Computed values

Compound; System; Method; Remark; Ni-Si bond length (min) [Å]; Longest Ni–Si bond [Å]; Ni(surface)-C(adsorbate) bond distance [Å]; Ni(surface)-Al(adsorbate) bond distance [Å]
clean NiSi(010) (Pnma setting, b the shortest axis); "surface Ni atom (bonded to 4 Si, and to C and Al of the adsorbate; 0.3 Å above the adsorbate-free surface's top heavy atom) beside intact adsorbed AlMe3, surface coverage 0.89 nm⁻²"; r2SCAN+rVV10; "the thin slab distorts; the surface is metastable, as it has a lower form; at best metastable, as a reacted form is lower"; 2.24; 2.39; 2.20; 2.40